| Compound | Space group | Case | Theory | Remark | Result |
|---|---|---|---|---|---|
| tetragonal WGe2 (tungsten digermanide) | I4/mmm | - | LDA | - | electronic density of states near the Fermi level (within about 0.2 eV) 0.277 states/eV per atom; average Fermi velocity 4.706 10⁵ m/s |
| hexagonal Fe5Y | P6/mmm | under biaxial strain of -3% in the (0001) plane | PW91 | - | electronic density of states near the Fermi level (within about 0.2 eV) 0.871 states/eV per atom; spin polarization around the Fermi energy 1.61 %; maximum local spin moment 1.913 Bohr magnetons |
| L12 Ag3Au | - | lattice parameters set to MgAg3 values | LDA | - | electronic density of states near the Fermi level (within about 0.2 eV) 0.251 states/eV per atom |
| tetragonal LiAl (lithium aluminide) | P4/mmm | - | revPBE | - | electronic density of states near the Fermi level (within about 0.2 eV) 0.279 states/eV per atom; average Fermi velocity 10.76 10⁵ m/s |
| hexagonal NbCa3CAs2 | P-6m2 | - | PBE | - | electronic density of states near the Fermi level (within about 0.2 eV) 0.601 states/eV per atom |
| orthorhombic Al2In2Eu | Imm2 | - | PBEsol | doubtful | electronic density of states near the Fermi level (within about 0.2 eV) 0.393 states/eV per atom; spin polarization around the Fermi energy 29.15 % |
| rhombohedral NbInO2 | R-3m | - | r2SCAN | - | electronic density of states near the Fermi level (within about 0.2 eV) 0.481 states/eV per atom; average Fermi velocity 5.181 10⁵ m/s |
| cubic Mn4Te3Se | Pm-3m | lattice parameters set to Ca4Te3Se values | LDA | - | electronic density of states near the Fermi level (within about 0.2 eV) 0.108 states/eV per atom; spin polarization around the Fermi energy 78.60 %; maximum local spin moment 4.771 Bohr magnetons |
| orthorhombic MoWN | Imma | - | r2SCAN | - | electronic density of states near the Fermi level (within about 0.2 eV) 0.478 states/eV per atom |
| trigonal TiSSe | P-3m1 | +2% strain applied along the [1-100] axis | LDA+SOC | - | electronic density of states near the Fermi level (within about 0.2 eV) 0.288 states/eV per atom |
| Mn2FeNi | P4/mmm | -2.25% biaxial strain in the (100) plane, other dimensions held | PBE | - | electronic density of states near the Fermi level (within about 0.2 eV) 1.047 states/eV per atom; average Fermi velocity 2.359 10⁵ m/s; spin polarization around the Fermi energy 20.34 %; maximum local spin moment 2.597 Bohr magnetons |
| trigonal HfTe2 (hafnium ditelluride) | P-3m1 | - | rSCAN | - | electronic density of states near the Fermi level (within about 0.2 eV) 0.231 states/eV per atom; average Fermi velocity 4.852 10⁵ m/s |
| Ni3Cu5 | Cm | - | revPBE | doubtful | electronic density of states near the Fermi level (within about 0.2 eV) 0.758 states/eV per atom |
| hexagonal Pt2Ge | P63/mmc | - | PBEsol | - | electronic density of states near the Fermi level (within about 0.2 eV) 0.541 states/eV per atom |
| rhombohedral IrTiO3 | R3c | external pressure of 5 GPa | PBEsol | - | electronic density of states near the Fermi level (within about 0.2 eV) 0.714 states/eV per atom; spin polarization around the Fermi energy 40.33 %; maximum local spin moment 0.285 Bohr magnetons |
| tetragonal Al5CuMo2 | P4/mmm | - | r2SCAN | - | electronic density of states near the Fermi level (within about 0.2 eV) 0.101 states/eV per atom |
| monoclinic Ni3CoGeSi3 | Pm | under biaxial strain of +2.4% in the (001) plane | LDA | - | electronic density of states near the Fermi level (within about 0.2 eV) 0.283 states/eV per atom; total energy per atom referenced to zero strain 12.63 meV atom⁻¹; mean in-plane normal stress in the tension-positive convention 6.934 GPa |
| RbBiRu2O6 | P4/mmm | on the lattice of KBiRu2O6 | r2SCAN | - | electronic density of states near the Fermi level (within about 0.2 eV) 0.425 states/eV per atom |
| rhombohedral CrHfCN | R3m | external pressure of 5 GPa | PBE | - | electronic density of states near the Fermi level (within about 0.2 eV) 0.476 states/eV per atom; average Fermi velocity 3.222 10⁵ m/s; spin polarization around the Fermi energy 54.91 %; maximum local spin moment 2.343 Bohr magnetons |
| hexagonal Ru3LaSi2 | P6/mmm | - | PBEsol | - | electronic density of states near the Fermi level (within about 0.2 eV) 0.894 states/eV per atom |
| tetragonal ThGeSe | I4/mmm | lattice parameters set to ThGeTe values | LDA | - | electronic density of states near the Fermi level (within about 0.2 eV) 0.197 states/eV per atom |
| TiW2N3 | I4/mmm | on the lattice of ZrW2N3 | r2SCAN+SOC | - | electronic density of states near the Fermi level (within about 0.2 eV) 0.541 states/eV per atom |
| hexagonal TaP (tantalum phosphide) | P-6m2 | - | PBEsol | - | electronic density of states near the Fermi level (within about 0.2 eV) 0.145 states/eV per atom; free-carrier plasma energy averaged over all directions 2.152 eV; intraband plasma frequency ωp (E ∥ c) 2.545 eV; direction-averaged ρλ 49.63 10⁻¹⁶ Ω m²; ρ0λ within the basal plane 58.03 10⁻¹⁶ Ω m²; ρλ figure of merit for c-axis transport 38.48 10⁻¹⁶ Ω m² |
| rhombohedral NbTaSi2 | R-3m | external pressure of 4 GPa | r2SCAN | - | electronic density of states near the Fermi level (within about 0.2 eV) 0.568 states/eV per atom; average Fermi velocity 5.335 10⁵ m/s |